Simulation summary

Formula; System; Functional; Remark; Result
amorphous HfO2 with 6.7 OH per nm²; C atom (bonded to 3 H and Al) of intact adsorbed AlMeCl2, coverage 0.84 per nm²; PBEsol ΔSCF on r2SCAN+rVV10 geometries; "its lab check passed, but had no case like this; one small patch, and a learned potential made the glass; partly dissociated, with a bond stretched by over 18%"; C 1s core-level binding energy (CLBE, from the surface's pre-adsorption vacuum level, aligned to one measured peak) 287.62 eV
α-cristobalite SiO₂(101) surface with 4.9 single silanol groups per nm²; "N atom (in C4H11N2Sb; bonded to 2 C and Sb; accepting an H bond from O) of the adsorbed product of the step O-Sb(NMe2)2* + H → O-Sb(NMe2)(NMeCH2)* + H2 (earlier: Sb(NMe2)3 binds at O-H and loses NMe2 as HNMe2), adsorbate coverage of 0.61 per nm²"; r2SCAN on r2SCAN+rVV10 geometries; "the product may have lower forms; less sure, as electrons probably drifted into a level that the hole pulls down"; "atoms-in-molecules (AIM) charge on N with the core vacancy present and its charge counted -1.18 e; increase in the adsorbate's Bader electron population with the core hole (an overestimate of the charge transfer) 0.15"